Calculated properties

compound; symmetry; functional; n∞; optical permittivity ε_opt; real part of the complex refractive index at 589 nm; double refraction at long wavelengths; optical anisotropy Δn (589 nm); threshold energy for direct absorption of 1 per micrometer [eV]
Ba2CaPo3; P-3m1; r2SCAN+rVV10 shifted to the HSE06 gap; 2.57; 6.60; 2.94; 0.015; 0.042; 2.44